(Y, V) co-doped monoclinic ZrO$_{2}$ (P21/c) with 9.38% Y and 9.38% V on the cation sites, stress-free, Zr$_{26}$Y$_{3}$V$_{3}$O$_{64}$ SQS supercell, one configuration by r2SCAN+rVV10 (remark: not checked against measurements) => average high-frequency dielectric constant ε$_{∞}$ 5.06
initially bare anatase TiO2(101), after replacing 7.8 O per nm² by S, reaction O(surface) + 1/2 S2(g) → S(surface) + 1/2 O2(g), 1.16 nm² cell by RPBE//r2SCAN+rVV10 (remark: not checked against measurements) => mean ΔE$_{rxn}$ from zero up to this coverage 2.22 eV
pristine monoclinic HfO$_{2}$($\bar{1}$11), surface O atom (bonded to H and 2 Hf; 0.1 Å above the adsorbate-free surface's top heavy atom) beside reacted H2O2 (split into HO2 (on Hf) and H (on O)), coverage = 0.76/nm2 by r2SCAN on r2SCAN+rVV10 geometries (remark: other products may be lower) => atoms-in-molecules (AIM) charge on O in the ground state -1.31 e, final-state Bader charge of O, including the core-hole charge -0.81 e
the reaction Mo(PF2)* → Mo* + PF2* on Mo(110) by rev-vdW-DF2 (remark: the saddle has no imaginary mode on a rigid slab) => TS Mo···P distance (bond cleavage) 2.61 Å, transition-state net Bader charge of the adsorbate -0.62 e, zero-point energy correction to the forward activation energy -0.01 eV
gaseous CrBr2⁻, anion of: chromium dibromide by ωB97M-V//ωB97X-D3(BJ) => ground-state 2S + 1 value 6
bare Pnma-NiSi(010) (shortest cell edge along b), Cl atom (bonded to Si of the surface) of reacted MoOCl4 (split into Cl3MoO (on Ni and Si) and Cl (on Si)), coverage = 0.89/nm2 by PBEsol ΔSCF on r2SCAN+rVV10 geometries (remark: not checked against measurements; the thin slab distorts; the surface is metastable, as it has a lower form; other products may be lower) => ΔBE(Cl 2p3/2) vs. Cl bonded to Mo in MoOCl$_{4}$(g) (adsorbate-free surface work function Φ added) -2.64 eV
gas-phase formation of Ga(SiH$_{3}$)(CH$_{3}$)$_{2}$ and SiH$_{3}$CH$_{3}$ from Ga(CH$_{3}$)$_{3}$ and Si$_{2}$H$_{6}$ by silylation by transition-state theory with Eckart tunneling on ωB97M-V//ωB97X-D3(BJ) (remark: not checked against measurements) => log10 of the bimolecular rate constant in cm³/(molecule·s) at 100 °C (high-pressure limit) -34.8, log10 of the bimolecular rate constant in cm³/(molecule·s) at 200 °C (high-pressure limit) -30.5, log10 of the bimolecular rate constant in cm³/(molecule·s) at 300 °C (high-pressure limit) -27.7, log10 of the bimolecular rate constant in cm³/(molecule·s) at 400 °C (high-pressure limit) -25.7
gas-phase ligand-exchange TS for Ta(CH$_{3}$)$_{3}$Cl$_{2}$ + AlH$_{3}$ → TaH(CH$_{3}$)$_{2}$Cl$_{2}$ + AlH$_{2}$(CH$_{3}$), elementary reaction 2 of 2 in the spin-singlet route by ωB97X-D3(BJ) => r(Al–C) for the bond made in the reaction 2.07 Å, MBO(Al–C) for the bond formed during the reaction 0.69
gas-phase DEA process e⁻ + Zn(NCO) → Zn + NCO⁻ by CCSD(T)//ωB97X-D3(BJ) (remark: not checked against measurements) => thermodynamic threshold (T = 0 K) -1.56 eV
the aqueous cleavage of the Si-O bond of SiF2-O in the ring SiF2O(SiH2O)3 (a cluster model of SiO2) by F⁻, 3 further explicit waters, etchant at 1 mol/L, associative path by r2SCAN-D4/SMD//B3LYP-D4 (remark: this method missed its lab check; in ωB97M-V/SMD it lies below a neighboring minimum, so is no barrier from that side) => activation free energy from the separated reactants to the first transition state (Si–F bond formation) at 25 °C 12.4 kJ/mol
clean (110) surface of tungsten, (cyclopentadienyl)tris(dimethylamido)hafnium adsorbed on a full inhibitor layer of methanesulfonic acid (bound by MeSO3H → CH3SO3* + ½ H2; 6.1 per nm²), A = 1.48 nm², P = 10 Pa by transition-state theory on rev-vdW-DF2//r2SCAN+rVV10 (remark: not checked against measurements; with estimated vibrations) => lg θ$_{eq}$ for molecular adsorption at 250 °C, with no reactions considered -9.1
clean (111) surface of copper, reaction [C2F3O2]* + Ru(tmm)(CO)3 → [C2F3O2]Ru(tmm)(CO)2* + CO (Ru(tmm)(CO)3 = tricarbonyl(trimethylenemethane)ruthenium) at a full inhibitor layer of CF3COOH (bound by CF3COOH → C2O2F3* + ½ H2; 6.1 per nm²), A = 1.48 nm², P = 10 Pa by transition-state theory on rev-vdW-DF2//r2SCAN+rVV10 (remark: not checked against measurements; a higher saddle may lie on the way; a spectator ligand has slipped on or left its metal; with estimated vibrations) => activation energy for reaction out of the adsorbed state from the Arrhenius equation at 250 °C 2.74 eV, log10 of the rate constant from the adsorbed state in s⁻¹ at 250 °C -13.4, log10(k_−1/s⁻¹) for the reverse step at 250 °C 9.5, base-10 logarithm of the reactive sticking coefficient, 250 °C -29.6